Ru5Ge in #164 was studied in r2SCAN, where its lowest optical phonon frequency at Γ (imaginary shown as negative) equals -113.4 cm⁻¹.
Cd2SSe in I41/amd (-1.5% biaxial strain in the (001) plane) was studied in CHGNet 0.3.0 (machine-learned potential), where its lowest optical phonon frequency at Γ (imaginary shown as negative) equals -74.04 cm⁻¹.
tin sesquioxide (Sn2O3) in #12 was studied in r²SCAN+D3(BJ), where its lowest optical phonon frequency at Γ (imaginary shown as negative) equals 64.80 cm⁻¹.
Within r2SCAN, AlB4N5 in #160 (P = 20 GPa) is found to have a lowest optical phonon frequency at Γ (imaginary shown as negative) of 178.5 cm⁻¹, a mean κ_lat (T = 300 K) of 272.9 W m-1 K-1, a phonon thermal conductivity perpendicular to the c-axis at room temperature of 358.0 W m-1 K-1 and a direction-averaged lattice contribution to the thermal conductivity at room temperature with every element isotopically pure of 343.8 W m-1 K-1.
Within PBEsol, CSi9 in I-4 is found to have a lowest optical phonon frequency at Γ (imaginary shown as negative) of 179.5 cm⁻¹.
Within EAM (force field), Ni5Mo in #189 is found to have a lowest optical phonon frequency at Γ (imaginary shown as negative) of 113.0 cm⁻¹.
Within PET-OMat-S (machine-learned potential), Mg2ZnSTe2 in Imm2 is found to have a lowest optical phonon frequency at Γ (imaginary shown as negative) of 45.22 cm⁻¹.
ScNb2Mg in P4/mmm was studied in PBEsol, where its lowest optical phonon frequency at Γ (imaginary shown as negative) equals 151.3 cm⁻¹.
Within PET-OMat-S (machine-learned potential), RuTa5 in #65 is found to have a lowest optical phonon frequency at Γ (imaginary shown as negative) of 97.41 cm⁻¹.
Within r2SCAN, Pb2SeTe in R-3m (+3% biaxial strain in the (0001) plane, other dimensions held) is found to have a lowest optical phonon frequency at Γ (imaginary shown as negative) of -50.85 cm⁻¹.
Within PET-OMat-S (machine-learned potential), Ga2AlAs3 in P3m1 (+3.6% biaxial strain in the (0001) plane) is found to have a lowest optical phonon frequency at Γ (imaginary shown as negative) of 38.92 cm⁻¹.
Within PBEsol, Sc2Hg2Cu2TeS5 in #1 is found to have a lowest optical phonon frequency at Γ (imaginary shown as negative) of 27.60 cm⁻¹.